DFT results

Crystal, Symmetry, Theory, Average QTAIM charge of Ca [e], Average QTAIM charge of Pd [e], Average QTAIM charge of Au [e]
CaPd2Au10, Fmmm, r²SCAN, 1.54, -0.01, -0.15